Calculated properties

Mg1 Se2 Zr1 (space group P63/mmc) | SG4 (remark: doubtful: it includes the strain energy of another functional's geometry) | formation energy: -1.28 eV/atom
S2 Sc5(001) surface (space group C2/c), 9.3 Å slab | DFT (r2SCAN) | surface energy: 1.32 J/m2
ordered ZnS0.5Te0.5 (space group I-42d) | DFT (PBEsol) | elastic constant C44: 40.08 GPa | Poisson's ratio (Hill average): 0.301 | longitudinal speed of sound in a polycrystal: 4.410 km/s | transverse speed of sound in a polycrystal: 2.353 km/s | elastic Debye temperature: 274.3 K
CuAl2-type AgIn2, Ti_In defect, site fraction 1/16 | rev-vdW-DF2 | density of states within about 0.4 eV of the Fermi level: 0.504 states/eV per atom | spin polarisation near the Fermi level: 8.69 % | net spin moment of the cell: 0.973 μB | largest spin moment on one atom: 0.808 μB
Ir3 Se2 Te4(100) surface (space group C2/m), 9.7 Å slab | BLYP (remark: doubtful: it includes the strain energy of another functional's geometry) | surface energy: 0.52 J/m2
scheelite-type yttrium orthovanadate(101) surface, 4.6 Å slab | DFT (r2SCAN) | ionization potential: 7.21 eV
Au4 Ba2 Mg1 Si3 (space group P-4m2), Al_Si defect (4-fold site), site fraction 1/12 | SOGGA (remark: doubtful: it includes the strain energy of another functional's geometry) | substitution energy: -0.03 eV
Mg1 Sb1 Zr1, slab model of the (100) surface, ~11 Å thick, indexed on the ordered crystal's axes, outermost Mg replaced by In | hybrid DFT (HSE06) | calculated band gap: 0.00 eV
Mo2 N4 Ta1 W1 (space group P-3m1) | hybrid DFT (HSE06) | density of states within about 0.4 eV of the Fermi level: 0.290 states/eV per atom
Hf4Ta2Al3C3 (space group C2/c) | DFT (LDA) | density of states within about 0.4 eV of the Fermi level: 0.335 states/eV per atom
La1 Mg1 Pd1 Si2 (space group I-4m2) | DFT (r2SCAN) | density of states within about 0.2 eV of the Fermi level: 0.248 states/eV per atom
B2 Nb4 S1 Sn1 (space group P-6m2) | DFT (PBEsol) | elastic constant C33: 290.5 GPa | elastic constant C44: 143.8 GPa | Poisson's ratio (Hill average): 0.253 | longitudinal speed of sound in a polycrystal: 6.544 km/s | transverse speed of sound in a polycrystal: 3.765 km/s | elastic Debye temperature: 505.4 K
Nb3 O10 V1 (space group Pm) | r²SCAN+D3(BJ) | electron effective mass: 2.19 m_e
C3 O1 Sc8 Se4 (space group R-3m), Vac_Sc^× defect (next to 3 C), 32-atom simulation cell | DFT (r2SCAN) | mean outward shift of the defect site's first shell of neighbours: 0.133 Å | largest shift of a host atom: 0.148 Å
La3 O6 Y1 (space group P-6m2) | MGGAC | calculated widest gap near the Fermi level: 2.189 eV | calculated gap between filled and empty levels: 2.189 eV
Sc2IrPtIn4 (space group Amm2), neutral In vacancy (12-fold site), 24-atom cell, from the pure elements | DFT (r2SCAN) | formation energy: 1.81 eV